Computed values

Compound, Symmetry, Theory, Slope of Eg versus pressure [meV/GPa], Calculated band gap volume deformation potential [eV], Calculated slope of the minimum direct gap vs. ln(V/V0) [eV], Logarithmic volume derivative of the magnetic moment, K [GPa]
ZrGeMoO6, P42nm, r²SCAN+U, 0.8, -0.19, -0.28, 0.24, 235